With LDA, we obtain for a neutral H interstitial in Co5Se8 in I-4m2 (26-atom cell, Se-rich) (remark: doubtful: it includes the strain energy of another functional's geometry) an E_form of -0.23 eV.